* OH-terminated amorphous SiO₂ (4.1 OH nm⁻²), reaction O-[C3H9Si]* + InMe3 → O-InMe2* + [C3H9Si]Me (InMe3 = trimethylindium) at a full inhibitor layer of (dimethylamino)trimethylsilane (bound by SiMe3(NMe2) + H* → SiC3H9* + C2H7N; 2.8 per nm²), 1.45 nm² cell, gas at 10 Pa: transition-state theory on rev-vdW-DF2//r2SCAN+rVV10 (remark: not checked against measurements; one patch of a glass that a learned potential made; the slab has a lower form; with estimated vibrations) log10 of the site-normalised net rate (s⁻¹) at 150 °C, parallel reactions not considered -23.6, log10 of the site-normalised net rate (s⁻¹) at 250 °C, parallel reactions not considered -19.6, log10 of the site-normalised net rate (s⁻¹) at 350 °C, parallel reactions not considered -16.9